Computed values

## Rh (rhodium) (space group Fm$\bar{3}$m), freestanding (110) thin film (t = 1.75 nm), 13 atomic layers
RPBE on rescaled r²SCAN geometries results
remark: functionals differ widely on its moments
density of states at the Fermi level: 1.53 states/(eV atom)

## MoSi$_2$ (molybdenum disilicide) (space group I4/mmm), random distribution of interstitial nitrogen, 5.8 per 100 lattice sites
LDA on PBEsol geometries results
density of states at the Fermi level: 0.11 states/(eV atom)

## TiSi$_2$ (titanium disilicide) (space group Cmcm), Ti lattice sites left vacant at random, 3.0 per 100 lattice sites, or 9% of the Ti sites
LDA on PBEsol geometries results
density of states at the Fermi level: 0.27 states/(eV atom)

## Ir (iridium) (space group Fm$\bar{3}$m), freestanding (111) thin film (t = 0.67 nm), 3 atomic layers, with 7.8 F atoms/nm² adsorbed in an ordered layer on the top face
RPBE on rescaled r²SCAN geometries results
density of states at the Fermi level (per atom of the conductor): 1.13 states/(eV atom)

## NiAl (nickel monoaluminide) (space group Pm$\bar{3}$m), freestanding (100) thin film (t = 1.29 nm), 9 atomic layers, both faces Al-terminated, with 6.1 Cl atoms/nm² adsorbed in an ordered layer on the top face
r²SCAN results
density of states at the Fermi level (per atom of the conductor): 0.432 states/(eV atom)

## RhAl (space group Pm-3m), free-standing 0.44 nm diameter [111] nanowire, 6 atoms per repeat, as Al3Rh3
r²SCAN results
remark: magnetic here, unlike the bulk, perhaps spuriously; its moments gain little, and may vanish with more k-points
density of states at the Fermi level: 1.10 states/(eV atom)